Computed values

RbMoTeO₆ (P312, #149), uniaxial [0001] strain of -1% by OFR2 => near-Fermi-level density of states (DOS, window half-width ≈ 0.2 eV) 0.194 states/eV per atom
SrPdSb (P6̄m2, #187), uniaxial [11̄00] strain of +1% by LAK => near-Fermi-level density of states (DOS, window half-width ≈ 0.2 eV) 0.509 states/eV per atom, mean Fermi speed 6.006 10⁵ m/s, strain-induced change in total energy 0.714 meV per atom, uniaxial tensile stress (negative in compression) 0.858 GPa
Pd2In3 (P-3m1), +2.4% uniaxial strain along [0001], other dimensions held by TM => near-Fermi-level density of states (DOS, window half-width ≈ 0.2 eV) 0.292 states/eV per atom, uniaxial tensile stress (negative in compression) 4.282 GPa
Ti2NAs (R3m) by DFT-LDA => near-Fermi-level density of states (DOS, window half-width ≈ 0.2 eV) 0.226 states/eV per atom, mean Fermi speed 3.703 10⁵ m/s
HfZrB₄ (Immm, #71), using the HfTaB₄ cell parameters by optB86b-vdW => near-Fermi-level density of states (DOS, window half-width ≈ 0.2 eV) 0.100 states/eV per atom
Li2AuCuTe2 (P-6m2) by r2SCAN meta-GGA => near-Fermi-level density of states (DOS, window half-width ≈ 0.2 eV) 0.020 states/eV per atom
Sc₂HfAg (P4/mmm, #123) by MS2 (remark: doubtful) => near-Fermi-level density of states (DOS, window half-width ≈ 0.2 eV) 1.067 states/eV per atom, mean Fermi speed 2.708 10⁵ m/s
CoNi₃ (R3̄m, #166), +2.4% biaxial strain parallel to (0001) by DFT-LDA => near-Fermi-level density of states (DOS, window half-width ≈ 0.2 eV) 1.391 states/eV per atom, mean Fermi speed 2.618 10⁵ m/s, DOS spin polarization near E_F -74.65 %, maximum local spin moment 1.646 μ_B; vs experimental value: unstrained CoNi3 (Fm-3m): ordered moment 1.9 μB (for Co, neutron diffraction)
Sc₃Ga (I4/mmm, #139) by AM05 => near-Fermi-level density of states (DOS, window half-width ≈ 0.2 eV) 1.228 states/eV per atom, mean Fermi speed 1.798 10⁵ m/s
TlAs (P4/nmm) by rVV10 (remark: doubtful) => near-Fermi-level density of states (DOS, window half-width ≈ 0.2 eV) 0.423 states/eV per atom
Cu₂Al (P4/nmm, #129) by GGA-PBEsol => near-Fermi-level density of states (DOS, window half-width ≈ 0.2 eV) 0.373 states/eV per atom, ħω_p (directional average) 9.248 eV, ħω_p,ab 9.704 eV, free-carrier plasma energy in the c direction 8.261 eV, direction-averaged ρλ 6.457 10⁻¹⁶ Ω m², product of resistivity and electron mean free path in the ab plane 5.827 10⁻¹⁶ Ω m²
Sc₄Zn₃Mg (R3̄m, #166), using the Sc₄Zn₃Al cell parameters by GGA-PBEsol => near-Fermi-level density of states (DOS, window half-width ≈ 0.2 eV) 0.963 states/eV per atom
WC-type MoN (P6̄m2, #187) by DFT-LDA => near-Fermi-level density of states (DOS, window half-width ≈ 0.2 eV) 0.521 states/eV per atom, mean Fermi speed 6.513 10⁵ m/s
Y2CSe (P63/mmc) by LDA (VWN) => near-Fermi-level density of states (DOS, window half-width ≈ 0.2 eV) 0.059 states/eV per atom
YCu₃Si₂ (Cmmm, #65) by SCAN => near-Fermi-level density of states (DOS, window half-width ≈ 0.2 eV) 0.277 states/eV per atom
LaRh₂Zn₃ (P6/mmm, #191), uniaxial [11̄00] strain of -1% by r2SCAN meta-GGA => near-Fermi-level density of states (DOS, window half-width ≈ 0.2 eV) 0.490 states/eV per atom, strain-induced change in total energy 0.439 meV per atom, uniaxial tensile stress (negative in compression) -0.758 GPa
TiGe (P2₁3, #198) by r2SCAN meta-GGA => near-Fermi-level density of states (DOS, window half-width ≈ 0.2 eV) 0.894 states/eV per atom
CaCoPH (R-3m) by r2SCAN meta-GGA => near-Fermi-level density of states (DOS, window half-width ≈ 0.2 eV) 0.686 states/eV per atom
Y₂Au₂Te (P6̄m2, #187) by HSE06 hybrid DFT => near-Fermi-level density of states (DOS, window half-width ≈ 0.2 eV) 0.670 states/eV per atom, arithmetic mean of the Voigt and Reuss shear moduli 11.97 GPa, aggregate Young's modulus Y (VRH) 33.94 GPa, C11 114.2 GPa, C12 84.75 GPa, C13 43.78 GPa
LaRuGe₂ (R3̄m, #166) by DFT-LDA => near-Fermi-level density of states (DOS, window half-width ≈ 0.2 eV) 0.653 states/eV per atom, mean Fermi speed 4.118 10⁵ m/s
Mg₂AuIn (P4/mmm, #123) by optB88-vdW => near-Fermi-level density of states (DOS, window half-width ≈ 0.2 eV) 0.325 states/eV per atom, mean Fermi speed 12.34 10⁵ m/s
LaRu2GeSi (I4mm) by HSE12s => near-Fermi-level density of states (DOS, window half-width ≈ 0.2 eV) 0.335 states/eV per atom
ZrTi₃C₄ (Cmmm, #65) by HSE03 => near-Fermi-level density of states (DOS, window half-width ≈ 0.2 eV) 0.104 states/eV per atom
CdZrZn₂ (P4/mmm, #123), using the MgZrZn₂ cell parameters by WC => near-Fermi-level density of states (DOS, window half-width ≈ 0.2 eV) 0.434 states/eV per atom, mean Fermi speed 6.101 10⁵ m/s
Nb₃Pd (Pm3̄n, #223) by rev-vdW-DF2 => near-Fermi-level density of states (DOS, window half-width ≈ 0.2 eV) 1.193 states/eV per atom
Ru₂Al₃ (I4/mmm, #139), -3% biaxial strain parallel to (110) by r2SCAN meta-GGA => near-Fermi-level density of states (DOS, window half-width ≈ 0.2 eV) 0.228 states/eV per atom, strain-induced change in total energy 33.83 meV per atom, average of the two in-plane principal stresses (tension taken as positive) -14.37 GPa
W₃Rh₅ (Amm2, #38) by r2SCAN meta-GGA => near-Fermi-level density of states (DOS, window half-width ≈ 0.2 eV) 0.769 states/eV per atom
VCu2 (P6/mmm) by PBEsol+SOC => near-Fermi-level density of states (DOS, window half-width ≈ 0.2 eV) 0.401 states/eV per atom
Mg5Y (Cmmm), +3.6% shear strain between [001] and [100] by r2SCAN meta-GGA => near-Fermi-level density of states (DOS, window half-width ≈ 0.2 eV) 0.548 states/eV per atom, strain-induced change in total energy 3.271 meV per atom, tangential stress 1.209 GPa
Cd₂SSe (I4₁/amd, #141) by GGA-PBEsol => near-Fermi-level density of states (DOS, window half-width ≈ 0.2 eV) 0.237 states/eV per atom
PtAuGa (P6₃/mmc, #194), using the PtNiGa cell parameters by GGA-PBEsol => near-Fermi-level density of states (DOS, window half-width ≈ 0.2 eV) 0.303 states/eV per atom
Hf₃ZrIn₂C₂ (P3m1, #156) by GGA-PBEsol => near-Fermi-level density of states (DOS, window half-width ≈ 0.2 eV) 0.260 states/eV per atom, arithmetic mean of the Voigt and Reuss shear moduli 96.75 GPa, aggregate Young's modulus Y (VRH) 234.9 GPa, C11 284.7 GPa, C12 71.31 GPa, C13 67.56 GPa